Na₂ErCl₄F (Immm) by r²SCAN => volume 28 Å³/atom
ε-Ag3Sn (Pmmn), (001) surface by r²SCAN => surface energy 0.7 J/m2
complex of one Al impurity and an adjacent vacancy (CN = 4 vacant site) in polar-phase HfO₂ with Δμ(O) = −1 eV by VASP (PBEsol, Makov-Payne) => relaxation energy of the first electron 1.13 eV, correlation energy U 0.148 eV
(0001) CsZr₄N₅ surface (R3̄m), alternate slab termination by r2SCAN+rVV10 => surface energy 1.3 J/m2